{"compound": "AlPdTe4", "space_group": "C2/m, no. 12", "method": "r2SCAN+SOC", "remark": "doubtful: it includes the strain energy of another functional's geometry", "formation energy [eV per atom]": -0.33}
{"compound": "RuTaTiW", "space_group": "F-43m, no. 216", "method": "LDA", "density of states within about 0.2 eV of the Fermi level [states/eV per atom]": 0.525, "mean Fermi velocity [10⁵ m/s]": 4.882, "shear modulus (Hill average) [GPa]": 89.38, "Young's modulus (Hill average) [GPa]": 240.6, "elastic constant C11 [GPa]": 413.5, "elastic constant C12 [GPa]": 184.2}
{"compound": "BrClH2O2PbSr", "space_group": "Cm, no. 8", "method": "G0W0+BSE", "binding energy of the lowest direct exciton [eV]": 0.553, "energy of the lowest bright exciton [eV]": 4.328, "refractive index at 589 nm with excitons": 2.077}
{"compound": "Hf2N3V2", "space_group": "Imm2, no. 44", "method": "PBEsol", "bulk modulus [GPa]": 246}
{"compound": "C3Ta2Ti", "space_group": "Immm, no. 71", "system": "lattice fixed to that of HfTa2C3", "method": "r²SCAN", "density of states within about 0.2 eV of the Fermi level [states/eV per atom]": 0.313}
{"compound": "Al2CS", "space_group": "P-4m2", "method": "PBEsol", "hole mass (harmonic mean over directions) [m_e]": 0.450, "shear modulus (Hill average) [GPa]": 66.66, "Young's modulus (Hill average) [GPa]": 168.3, "elastic constant C11 [GPa]": 245.9, "elastic constant C12 [GPa]": 26.20}
{"compound": "Pb3Se2Te3Zn2", "space_group": "R3m, no. 160", "method": "r²SCAN", "hole mass (harmonic mean over directions) [m_e]": 0.334}
{"compound": "Cs2ZnCl2Br2", "space_group": "I4/mmm", "method": "HSE06", "calculated band gap [eV]": 4.20}
{"compound": "CdLi2Se4Si", "space_group": "I-4, no. 82", "method": "r2SCAN+D3(BJ)", "remark": "without LO-TO splitting", "highest zone-center phonon frequency [cm⁻¹]": 417}
{"compound": "AlBaPd2", "space_group": "P63/mmc, no. 194", "method": "SevenNet-l3i5 (machine-learned potential)", "lowest optical phonon at the zone centre (negative if imaginary) [cm⁻¹]": 32.12}
{"compound": "CdClIO2Pb2", "space_group": "Cm, no. 8", "method": "LDA", "formation energy [eV per atom]": -1.31}
{"compound": "As4In4MgSe", "space_group": "R3m, no. 160", "method": "TPSS", "remark": "doubtful: it includes the strain energy of another functional's geometry", "formation energy [eV per atom]": -0.40}
{"compound": "BaSn2Te3", "space_group": "P-3m1, no. 164", "method": "PBEsol", "elastic Debye temperature [K]": 199.0}
{"compound": "AlCu3", "space_group": "P63/mmc, no. 194", "experiment": "AlCu3 (phase not stated): formation enthalpy = -16.8 kcal/mol, or -0.182 eV/atom (298 K)", "method": "HSE06", "remark": "doubtful: it includes the strain energy of another functional's geometry", "formation energy [eV per atom]": -0.18}
{"compound": "CdPbP2", "space_group": "I-42d", "method": "PBEsol", "elastic constant C44 [GPa]": 34.34, "Poisson's ratio (Hill average)": 0.308, "longitudinal speed of sound in a polycrystal [km/s]": 3.890, "transverse speed of sound in a polycrystal [km/s]": 2.049, "elastic Debye temperature [K]": 228.6}
{"compound": "CaCo2O6", "space_group": "P-31m, no. 162", "system": "lattice fixed to that of CaIr2O6", "method": "PBEsol", "mean distance to the nearest neighbour [Å]": 1.956, "mean distance from the Co site to its 6 nearest neighbours [Å]": 1.891}
{"compound": "CuNi2Y2", "space_group": "Immm, no. 71", "method": "r²SCAN", "formation energy [eV per atom]": -0.35}
{"compound": "titanium triselenide (TiSe3)", "space_group": "P21/m, no. 11", "method": "rVV10", "density of states within about 0.2 eV of the Fermi level [states/eV per atom]": 0.187}
{"compound": "Sr2Si3Al5", "space_group": "P-4m2", "system": "on the lattice of Sr2Ga3Al5", "method": "HSE06", "calculated band gap [eV]": 0.00}
{"compound": "Na2GaI3", "space_group": "Immm", "method": "r²SCAN", "calculated band gap [eV]": 2.88}
{"compound": "SiV5", "space_group": "R-3m, no. 166", "system": "lattice fixed to that of Ti5Si", "method": "r²SCAN", "remark": "doubtful: a control may not isolate what it is meant to, or may not be quite as described; without LO-TO splitting", "highest zone-center phonon frequency [cm⁻¹]": 372}
{"compound": "In4O8Sn", "space_group": "C2/m, no. 12", "method": "DD-RSH-CAM", "calculated band gap [eV]": 4.08}
{"compound": "Cl5CrLi2O", "space_group": "Cm, no. 8", "method": "PET-OMat-S (machine-learned potential)", "volume [Å³ per atom]": 23.1}
{"compound": "RhSnSr", "space_group": "P4/nmm, no. 129", "method": "r²SCAN", "resistivity at 300 K [μΩ cm]": 36.2}